1. SnSi2P3 (P1, No. 1): hybrid DFT (HSE06) (remark: doubtful: it includes the strain energy of another functional's geometry) ΔH_mix relative to SnP (R3m) and SiP (R3m) 21.27 meV atom⁻¹